Calculated properties

Ta2WCN2 (Amm2) by PBE → formation energy from the elements -0.73 eV/atom
CdTe by LDA+U → G$_H$ 15.01 GPa, E$_{VRH}$ 40.63 GPa, elastic stiffness coefficient c$_{11}$ 58.26 GPa, elastic stiffness coefficient c$_{12}$ 40.01 GPa, elastic stiffness coefficient c$_{44}$ 20.96 GPa [experimental value: shear modulus = 14.2 GPa, Young's modulus = 37 GPa (zincblende), C11 = 53.3 GPa (single crystal, 293 K, ultrasonic), C12 = 36.8 GPa (298 K), C44 = 20.95 GPa (zincblende, 77 K)]
CsYHf2O6 (P4/mmm) by PBE (remark: doubtful) → hole effective mass (harmonic mean over directions) 1.557 m_0
InAs by PBE → lattice parameter along the a axis 6.188 Å, ρ 5.318 g/cm³, mean nearest-neighbour distance 2.680 Å, shortest As–neighbor distance in the first coordination shell 2.680 Å, d$_{max}$ from As to its first coordination shell 2.680 Å [experimental value: a = 6.058 Å (zincblende, 300 K), density = 5.667 g/cm³ (cubic, 300 K)]
FePtPdNi (#47), uniaxially strained by +2% along [001] by PBEsol → magnetic moment per atom 1.19 μB/atom
SnHf2MoS8 (P3m1) by LDA → density of electronic states g(E) within roughly 0.4 eV on either side of the Fermi level 0.224 states/eV per atom
cubic PbTiO3 (Pm-3m), started as Pmmm by GW (G0W0 from PBE) → theoretical E$_{gap}$ 2.82 eV
MgCdZn$_4$O$_6$ (#8), ε = -2.4% along [010], all other strain components zero by mBJ → average electron effective mass 0.36 m_0
GeSi$_3$C$_4$ (#8), under biaxial strain of -2% in the (001) plane by PBE → theoretical E$_{gap}$ 0.00 eV
Sn$_3$Sb$_2$ (#224), (001)-plane biaxial strain: +2%, cell clamped out of plane by PBE → energy relative to the unstrained structure 6.146 meV/atom, half-trace of the in-plane stress tensor (compression negative) 1.259 GPa
GeSi$_6$C$_6$Sn (#160) by MACE-MPA-0 (machine-learned potential) → volume per atom 12.4 Å^3/atom
In5GaSb6 (Pm), +2.4% uniaxial strain along [010] by PBE+D3 (remark: doubtful: the gap is so narrow that the bands may be crossed or inverted) → theoretical E$_g$ (direct) 0.069 eV
In$_3$Al$_2$P$_5$ (#160) by PET-MAD-S 1.6 (machine-learned potential) → volume per atom 23.6 Å^3/atom
zinc-blende CdS (F-43m) by GW (G0W0 from PBE) → theoretical E$_{gap}$ 1.98 eV [experimental value: band gap = 2.42 eV (sphalerite, 298 K)]
AgAlNCl (#160) by PBE+D3(BJ) → density of electronic states g(E) within roughly 0.2 eV on either side of the Fermi level 0.434 states/eV per atom
antiperovskite Fe$_3$RhN by LDA (VWN) → density of electronic states g(E) within roughly 0.2 eV on either side of the Fermi level 1.122 states/eV per atom, spin polarization near the Fermi level -19.65 %, largest local magnetic moment (spin contribution) 2.372 μ_B
Al$_2$TiO$_5$ (#36), uniaxially strained by +3% along [010] by PBEsol → volume per atom 10.4 Å^3/atom
GaAlBP3 (C2221) by revTPSS → average electron effective mass 0.33 m_0
BaSrZrTiO$_6$ (#25) by PBEsol → theoretical E$_{gap}$ 2.43 eV
SnMoTe$_4$ (#187) by rVV10 → ρ 6.795 g/cm³, mean nearest-neighbour distance 2.965 Å, lattice parameter along the a axis 3.677 Å, c-axis lattice parameter 15.13 Å, average distance from the Te site to its 3 nearest neighbors 2.965 Å
zinc blende ZnS (#216), uniaxially strained by +1% along [110] by WC → energy relative to the unstrained structure 0.568 meV/atom, axial stress under uniaxial loading (tensile positive) 0.951 GPa
Si$_5$Ge$_3$ (#215), uniaxially strained by -1.5% along [110] by SevenNet-0 (machine-learned potential) → energy relative to the unstrained structure 1.467 meV/atom, axial stress under uniaxial loading (tensile positive) -1.458 GPa
TiO2 (P3221), -1.6% uniaxial strain along [1-100] by PBEsol → average electron effective mass 1.15 m_0 [experimental value: unstrained TiO2 (anatase, I41/amd): electron mass = 1 m_e (approximate)]
NaMgBi (#129) by PBEsol+D3(BJ)-ATM → G$_H$ 14.82 GPa, E$_{VRH}$ 38.05 GPa, elastic stiffness coefficient c$_{11}$ 66.49 GPa, elastic stiffness coefficient c$_{12}$ 7.92 GPa, elastic stiffness coefficient c$_{13}$ 15.49 GPa
Ti$_3$Ir$_3$GeSi$_2$ (#174), under biaxial strain of +1% in the (0001) plane by PBE → density of electronic states g(E) within roughly 0.2 eV on either side of the Fermi level 0.789 states/eV per atom
Mo$_2$S$_3$Se (#11), under biaxial strain of +1.2% in the (001) plane by PET-OMat-S+D3(BJ) (machine-learned potential) → volume per atom 18.4 Å^3/atom
Nb$_2$Zr$_2$TiN$_5$ (#166) by MACE-MPA-0 (machine-learned potential) → bulk modulus K 284 GPa
PbSnSSe (#25), ε = -4.5% along [001], all other strain components zero by PBEsol → mean nearest-neighbour distance 2.854 Å, shortest Se–neighbor distance in the first coordination shell 2.909 Å, d$_{max}$ from Se to its first coordination shell 2.959 Å
NbMo3S8 (Imm2), -0.5% biaxial strain in the (001) plane by PBE (remark: doubtful) → density of electronic states g(E) within roughly 0.4 eV on either side of the Fermi level 0.237 states/eV per atom
FePtPd2 (F-43m) by r²SCAN → density of electronic states g(E) within roughly 0.2 eV on either side of the Fermi level 0.591 states/eV per atom, average electron speed at the Fermi level 3.404 10⁵ m/s, spin polarization near the Fermi level -29.66 %, largest local magnetic moment (spin contribution) 3.467 μ_B
BaSr2MgGe2O8 (P-3m1) by PBE → average electron effective mass 0.38 m_0
BaSrTi$_2$O$_6$ (#25), uniaxially strained by +0.75% along [100] by rigid-ion Morse (force field) (remark: doubtful) → energy relative to the unstrained structure 0.313 meV/atom, axial stress under uniaxial loading (tensile positive) 1.057 GPa